Calculated properties

According to DFT (r2SCAN), Pt6Pd5V in Cmmm, no. 65 has an orbital-resolved DOS at E_F for V 3d (eV⁻¹ per V atom) of 0.77, an orbital-resolved DOS at E_F for Pd 4d (eV⁻¹ per Pd atom) of 1.10 and an orbital-resolved DOS at E_F for Pt 5d (eV⁻¹ per Pt atom) of 1.06.